{"compound": "InCd₂CuS₄", "space_group": "I-42m", "system": "(100) facet, t_film = 11.3 Å", "method": "r²SCAN", "CBM depth below vacuum [eV]": 4.02}
{"compound": "Rb2PdF3Br", "space_group": "Amm2", "system": "(110) surface, 7.2 Å film", "method": "r2SCAN+rVV10", "remark": "doubtful: the cells may differ in a second way, such as a distortion that only some of them made, so their differences needn't come from the stated change", "CBM depth below vacuum [eV]": 3.17}
{"compound": "strontium zincate", "space_group": "Pnma", "system": "(010) facet, t_film = 5.0 Å", "method": "r2SCAN+D4", "CBM depth below vacuum [eV]": 2.60}
{"compound": "scandium sesquitelluride", "space_group": "P2₁/m", "system": "(010) facet, t_film = 8.1 Å", "method": "r²SCAN", "CBM depth below vacuum [eV]": 4.38}